Calculated properties

hexagonal SiO₂ [No. 180], +1.6% strain along the [0001] axis, no transverse cell relaxation by PET-OMat-S+D3(BJ) (machine-learned potential) -> energy relative to the unstrained cell 2.232 meV/atom, uniaxial stress, positive in tension 3.180 GPa
monoclinic Sr₃CuTiO₆ [No. 15] by PET-OMat-S (machine-learned potential) (remark: without LO-TO splitting) -> highest zone-center phonon frequency 622 cm⁻¹
KAlSnPbO6 [R3] by PBEsol (remark: doubtful: the gap is so narrow that the bands may be inverted) -> mean electron effective mass 0.28 electron masses
monoclinic TaNb₂Ru₈Co [No. 8], -0.5% equibiaxial strain in (001) by r2SCAN -> density of states within about 0.4 eV of the Fermi level 1.077 states/eV per atom, energy relative to the unstrained cell 1.369 meV/atom, mean in-plane stress, positive in tension -2.966 GPa